## Na2O2 (P-62m, #189)
DFT (r2SCAN) results
ordinary refractive index: 1.481
refractive index for light polarized along the c axis: 1.642

## BaAg2TiF8 (P2/m)
DFT (r2SCAN) results
low-frequency dielectric constant: 10.2

## NaLuS2 (R-3m, #166), at 300 K
DFT (r2SCAN) results
κph: 4.6 W/mK
phonon thermal conductivity of the isotopically pure crystal: 4.6 W/mK
phonon thermal conductivity for a grain size of 100 nm: 3.3 W/mK
lattice component of thermal diffusivity: 2.6 mm²/s
constant-volume volumetric heat capacity ρc_v: 1.78 MJ/(m³ K)
anharmonic phonon line width in % of frequency (heat-capacity-weighted average): 1.8

## LiSr2ReN4 (P21/m, #11)
DFT (r2SCAN) results
dω/dP of the highest-frequency phonon: 5.0 cm-1/GPa
mode Grüneisen parameter of the highest-frequency phonon: 0.43
minimum Grüneisen coefficient of vibrational modes with wavenumbers of at least 50 cm-1: 0.12
modulus of volume elasticity: 82 GPa

## BaEr2NiO5 (Immm)
r²SCAN+U results
root-mean-square displacement of Ba along one axis at 0 K: 0.038 Å
root-mean-square displacement of Er along one axis at 0 K: 0.029 Å
root-mean-square displacement of Ni along one axis at 0 K: 0.040 Å
root-mean-square displacement of O along one axis at 0 K: 0.058 Å

## B2CS (I-42d, #122), at 300 K
DFT (r2SCAN) results
cutoff frequency for 50% of the phonon heat transport in 100 nm grains: 285 cm⁻¹
cutoff frequency for 90% of the phonon heat transport in 100 nm grains: 492 cm⁻¹

## MgHfNi2Bi2 (I-42d, #122)
HSE06+SOC results
Seebeck coefficient S (undoped, DOS scattering, 300 K): 436 μV/K
Seebeck coefficient S (undoped, DOS scattering, 600 K): 223 μV/K
Seebeck coefficient S (undoped, DOS scattering, 900 K): 152 μV/K

## Ba2WO3F4 (Cc)
DFT (r2SCAN) results
remark: signs depend on the cell's orientation
electronic contribution to the electro-optic coefficient r33: 0.76 pm/V
electronic contribution to the electro-optic coefficient r23: 0.58 pm/V
electronic contribution to the electro-optic coefficient r31: -0.28 pm/V
electronic contribution to the electro-optic coefficient r21: -0.12 pm/V
electronic contribution to the electro-optic coefficient r53: -0.23 pm/V
electronic contribution to the electro-optic coefficient r42: 0.51 pm/V

## TlTmS2 (R-3m), at 300 K
r²SCAN+rVV10 results
median MFP of heat-carrying phonons: 11 nm
median group speed of heat-conducting phonon modes: 1.8 km s⁻¹
median phonon scattering time for heat-carrying modes: 5.9 ps

## BaSrO2 (P4/mmm), electrons
r²SCAN+SOC results
Seebeck coefficient (1e+18 cm⁻³ doping, 900 K): -659 μV/K
Seebeck coefficient (1e+19 cm⁻³ doping, 900 K): -461 μV/K
Seebeck coefficient (1e+20 cm⁻³ doping, 900 K): -267 μV/K
Seebeck coefficient (1e+21 cm⁻³ doping, 900 K): -101 μV/K

## SrCa8Sb6 (R-3, #148)
r²SCAN+SOC results
900 K thermoelectric power (TEP) without doping: 105 μV/K

## Ag2CuPTe4 (I-4, #82), electrons as charge carriers
r²SCAN+SOC results
remark: The undoped crystal's own electrons and holes change the coefficient by 10 μV/K or more up to 10¹⁹ per cm³ at 300 K, up to 10²⁰ at 600 K and up to 10²⁰ at 900 K, and the second set's often at heavier doping and lower temperature too. Those values, of which some even have their sign reversed, hang on the overlap, and on giving electrons and holes the same relaxation time. r2SCAN can close a real gap. HSE06 gives these bands a gap of 0.37 eV
Seebeck coefficient (1e+18 cm⁻³ doping, 900 K): 28 μV/K
Seebeck coefficient (1e+19 cm⁻³ doping, 900 K): 19 μV/K
Seebeck coefficient (1e+20 cm⁻³ doping, 900 K): -56 μV/K
Seebeck coefficient (1e+21 cm⁻³ doping, 900 K): -94 μV/K

## CuCdAlTe3 (Cm, #8)
r²SCAN+rVV10 results
specific heat capacity at constant volume cV (T = 298 K): 0.243 J/(g K)

## SrZnO2 (Pna21), holes
r²SCAN+SOC results
remark: The holes are so heavy that they may hop rather than move in bands, which the calculation assumes
Seebeck coefficient (1e+18 cm⁻³ doping, 900 K): 887 μV/K
Seebeck coefficient (1e+19 cm⁻³ doping, 900 K): 689 μV/K
Seebeck coefficient (1e+20 cm⁻³ doping, 900 K): 490 μV/K
Seebeck coefficient (1e+21 cm⁻³ doping, 900 K): 292 μV/K

## DyAuPb (F-43m), electrons
r²SCAN+SOC results
remark: The undoped crystal's own electrons and holes change the coefficient by 10 μV/K or more up to 10²⁰ per cm³ at 300 K, up to 10²⁰ at 600 K and up to 10²⁰ at 900 K, and the second set's often at heavier doping and lower temperature too. Those values hang on the overlap, and on giving electrons and holes the same relaxation time. r2SCAN can close a real gap. In the DFT code and without spin-orbit coupling, HSE06 gives these bands no gap
peak τ-scaled power factor σS²/τ at 600 K under the constraint abs(S) ≥ 100 μV K⁻¹: 32 ×10¹⁰ W/(m K² s)

## Na3SrB5O10 (P-1, #2)
DFT (r2SCAN) results
highest longitudinal-optic (LO) polar mode frequency: 1521 cm⁻¹

## alpha-Zr (P63/mmc)
DFT (r2SCAN) results
ωp: 4.1 eV
root-mean-square Fermi velocity: 0.45 ×10⁶ m/s
logarithmic average phonon frequency ω_log: 13 meV
λ-weighted rms phonon frequency √⟨ω²⟩: 14 meV
Eliashberg function moment 2∫ω α²F(ω) dω: 110 meV²
phonon energy at which the cumulative electron-phonon coupling λ(ω) reaches half its total: 12 meV

## γ-NaAlO2
DFT (r2SCAN) results
highest linear electro-optical (Pockels) coefficient: 0.14 pm/V
maximum electro-optic figure of merit n³r: 0.56 pm/V
highest n³r normalized by the relative permittivity in the field direction: 0.08 pm/V

## Y4Mg3Ni2 (P2/m), Y 3d core level, reference: yttrium, in space group 194
DFT (r2SCAN) results
binding energy EB (EF = 0): 155.89 eV
core-level binding energy shift: 0.09 eV
ΔBE (initial-state contribution): -0.06 eV
final-state part of the XPS binding energy shift: 0.15 eV

## LaWO4Cl (Pnma)
DFT (r2SCAN) results
formation energy: -2.88 eV atom⁻¹

## CdAs2 (P41212, #92)
r²SCAN+rVV10 results
√⟨u_c²⟩ of Cd at 298 K: 0.124 Å
root-mean-square displacement of cadmium perpendicular to the c axis at 298 K: 0.130 Å
√⟨u_c²⟩ of As at 298 K: 0.112 Å
root-mean-square displacement of arsenic perpendicular to the c axis at 298 K: 0.107 Å

## La2AuAs2O (C2/m, #12), electrons as charge carriers
r²SCAN+SOC results
remark: The undoped crystal's own electrons and holes change the coefficient by 10 μV/K or more up to 10¹⁹ per cm³ at 300 K, up to 10²⁰ at 600 K and up to 10²⁰ at 900 K, and the second set's often at heavier doping and lower temperature too. Those values hang on the gap, and on giving electrons and holes the same relaxation time. r2SCAN usually makes a gap too narrow. HSE06 gives these bands a gap of 0.27 eV
peak thermoelectric power factor per relaxation time at 300 K: 12 ×10¹⁰ W/(m K² s)
peak thermoelectric power factor per relaxation time at 600 K: 27 ×10¹⁰ W/(m K² s)
peak thermoelectric power factor per relaxation time at 900 K: 33 ×10¹⁰ W/(m K² s)

## Sr2B5O9(OH)·H2O (P1, #1)
DFT (r2SCAN) results
remark: without LO-TO splitting
highest Γ-point phonon frequency: 3803 cm⁻¹

## CdZn4Se4S (Imm2, #44)
DFT (r2SCAN) results
Δa/a (%) per 1% ΔV/V: 0.35
percent change in lattice parameter b per 1% change in volume: 0.34
percent change in lattice parameter c per 1% change in volume: 0.32